Simulation summary

When IrPt₂Al₂ (P3̄m1) (at 20 GPa) is calculated with DFT (r2SCAN), the change in volume is -7.792 %.
We ran vdW-DF3-opt1 on Na₂CdGeSe₂S₂ (C2) and found that its hole mass (harmonic mean over directions) is 0.776 m_e and its energy of mixing from Na2CdGeSe4 and Na2CdGeS4 in the I-42m structure is 4.100 meV/atom.
When Pd₃PtNi₄Ge₂Si₂ (I4mm) is calculated with DFT-PBEsol, the volume is 12.9 Å³/atom.
When CsRbAl₂S₄ (C2) is calculated with AFQMC, the cohesive energy is 4.151 eV/atom.